Computed values

Crystal, Symmetry, Theory, Result
LiTlMnCl6, P312, r²SCAN+U+rVV10, hole mass (in the ab plane) 4.2 m_e; hole mass (along c) 13 m_e
Pt3Sr3Zn2, Cmcm, DFT (r2SCAN), states at Fermi level with spin-orbit coupling 0.37 per eV per atom
NbRh, Amm2, DFT (r2SCAN), states at the Fermi level per eV per atom of its element (Nb 4d) 0.75; states at the Fermi level per eV per atom of its element (Rh 4d) 0.31
BiHf2Ni2, P4/mbm, DFT (r2SCAN), mean interband ε2 from 800 to 2500 nm 39